Simulation summary

gaseous isopropylamine (iPrNH2), N atom (bonded to 2 H and C), isolated molecule
functional: r2SCAN ΔSCF on r2SCAN+rVV10 geometries
N 1s BE (vs. E_vac, one-point calibration to experiment): 404.68 eV
N 1s core-level shift with respect to N bound to 3 H atoms in gaseous NH3: -0.84 eV
initial-state component of the N 1s binding energy shift with respect to N coordinated by 3 H atoms in gaseous NH3: -0.03 eV
N 1s BE shift due to final-state effects, referenced to N with 3 bonded H neighbors in NH3 vapor: -0.81 eV

Ti-for-Hf substitution at the (100)-plane 180° ferroelectric domain wall in o-phase (Pca2_1) Hf0.5Zr0.5O2, with the tetragonal pattern reversed and the polar layers in register, cations ordered in planes that alternate along c, charge 0, defect at (0, 0, 0) of the non-polar parent's cell, one defect per 51 Å² of wall, wall moving with oxygen crossing the cation plane
functional: r2SCAN on r2SCAN+rVV10 geometries
remark: not checked against measurements; the wall slides freely from some places
overall energy barrier for the domain wall to pass the defect, easier direction: 0.235 eV
overall migration barrier of the domain wall past the defect in the harder direction: 0.261 eV

wurtzite aluminium nitride, B substituting for Al adjacent to the N self-interstitial, charge +3, atom: Al with 4 N at 1.83 to 2.31 Å, 3.1 Å from the defect
functional: r2SCAN ΔSCF
remark: such values missed their lab check, which had only other elements
Al 2p XPS chemical shift relative to the defect-free host: 2.05 eV
Al 2p BE shift due to initial-state effects, relative to the perfect lattice: 2.10 eV
final-state relaxation contribution to the Al 2p BE shift from the perfect-lattice value: -0.05 eV

Ru in P63/mmc, P on Ru's site at the top of the slip by 1/3[-12-10] on (10-10)
functional: RPBE on r2SCAN geometries
remark: not checked against measurements; the reference site may not be converged
E_seg at the site nearest the fault plane, negative for binding: -0.577 eV
segregation energy at the lowest-energy site near the fault (negative = bound): -0.911 eV

RuH adsorbate on Ru/Si-terminated RuSi(110) in the CsCl structure
functional: rev-vdW-DF2
minimum bond length from adsorbed-species ruthenium to surface silicon: 2.26 Å
minimum Ru-Ru bond length between adsorbate and surface: 2.68 Å
minimum bond length from adsorbed-species hydrogen to surface ruthenium: 1.76 Å
intramolecular Ru–H bond length of the adsorbed species: 1.77 Å

amorphous SiO2 with one OH group to six Si (modelled as Si36O75H6), one Ne atom, at one cell's bottleneck, in a ring of 12 Si and 12 O atoms, centred 2.45 Å from the nearest atom of the undisturbed glass, closest contact Ne to O 2.58 Å
functional: PBE0-D3(BJ) on r2SCAN+rVV10 geometries
remark: not checked against measurements; the glass is a bond-switching model
percolation barrier for permeation through the glass, measured from the free gas: 0.13 eV
diffusion barrier (highest point on the lowest-barrier path through the glass, relative to the lowest-energy site): 0.24 eV

aqueous cleavage of the Si-O bond of SiF-O at a corner of the cage Si4O6, whose other corners bear H (a cluster model of SiO2) by OH⁻, 1 M etchant, 3 more waters treated explicitly, associative channel
functional: ωB97M-V/SMD//B3LYP-D4
remark: this method missed its lab check
electronic energy of the pre-reaction complex with respect to the separated reactants: -21.5 kJ mol⁻¹
electronic energy of the first transition state (Si–O bond formation with hydrogen transfer) with respect to the isolated reactants: -21.3 kJ mol⁻¹
electronic energy of the intermediate (IM, adduct) relative to the separated-reactant asymptote: -149.3 kJ mol⁻¹
electronic energy of the second saddle point (Si-O breaking) relative to the separated-reactant asymptote: -136.9 kJ mol⁻¹
ΔEel(separated reactants → product complex): -203.7 kJ mol⁻¹

Ga/Lu co-substituted wurtzite AlN with cation-site fractions of 12.5% Ga and 12.5% Lu, zero pressure, one Al36Ga6Lu6N48 SQS
functional: PBEsol
ε⊥(0) relative to c at fixed strain: 9.17
κ33 (static, fixed strain): 10.96

gaseous SiN, name: silicon mononitride
functional: ωB97M-V without VV10//ωB97X-D3(BJ)
μ_tot: 3.07 D

a-In–Ga–Zn–O with cation ratio In:Ga:Zn = 5:1:3, O atom (bonded to 1 In, 1 Ga and 1 Zn at 1.82 to 2.03 Å), pristine structure from quench run 2
functional: LAK on r2SCAN geometries
remark: such values missed their lab check; a learned potential made the glass
¹⁷O quadrupolar coupling constant C_Q: 4.93 MHz

Ga/Y co-substituted wurtzite AlN with cation-site fractions of 12.5% Ga and 12.5% Y, zero pressure, one Al36Ga6Y6N48 SQS
functional: PBEsol
c-axis longitudinal speed of sound under open-circuit conditions: 8.87 km/s

isolated Mo adatom on Co(0001) with 25% Ru in the top layer
functional: RPBE
remark: not checked against measurements; the added element's arrangement is assumed
minimum activation energy for surface diffusion by hopping: 0.344 eV

sulfur substituting for silicon at the B20 CoSi(001)–O-terminated α-quartz SiO2(0001) coincidence interface, solute in place of Si, 1.0 Å away from the interface plane, areal density one solute per 1.54 nm², 8:7 cell matching, rotation angle 0°, SiO2 in-plane strains of 2.9% and 1.8%
functional: r2SCAN
remark: not checked against measurements; an idealized interface, with no sites tried inside the SiO2; the partner has distorted; the host has moments that may be an artifact; the interface was relaxed in a higher electronic state
impurity segregation energy with respect to a substitutional lattice site in bulk CoSi (negative if bound): -1.82 eV

amorphous HfO2/InGaZnO4 bilayer with both layers amorphous, interface ID: 2
functional: r2SCAN
remark: one small model of the interface; the same calculation in HSE06 missed its lab check
valence band discontinuity, Ev of amorphous InGaZnO4 minus Ev of amorphous HfO2: -0.42 eV
conduction band offset (CBO) of amorphous HfO2 relative to amorphous InGaZnO4, positive if the HfO2 CBM is higher: 3.35 eV

Li/Hf co-substituted wurtzite AlN with cation-site fractions of 4.17% Li and 8.33% Hf, zero pressure, one Al42Hf4Li2N48 SQS
functional: r2SCAN
ε⊥(0) relative to c at fixed strain: 8.35
κ33 (static, fixed strain): 10.45

C in Fd-3m, Cl on C's site, in its lowest form at each charge
functional: HSE06
remark: the spin is unsure
variation in defect formation energy with Fermi level at the top of the valence band, charge state +1, isotropic volume change of -1.5%: 488 meV
variation in defect formation energy with Fermi level at the top of the valence band, charge state +1, isotropic volume change of +1.5%: -481 meV
strain-induced change in formation energy of the defect in charge state +1 with the Fermi level at the valence band maximum, most favourable orientation, (001) biaxial strain of -2%: 1152 meV
strain-induced change in formation energy of the defect in charge state +1 with the Fermi level at the valence band maximum, most favourable orientation, (001) biaxial strain of +2%: -981 meV
strain-induced shift in formation energy for the lowest-energy defect orientation, uniaxial stress along [110], -1% strain, q = +1, EF = E_VBM: 226 meV
strain-induced shift in formation energy for the lowest-energy defect orientation, uniaxial stress along [110], +1% strain, q = +1, EF = E_VBM: -272 meV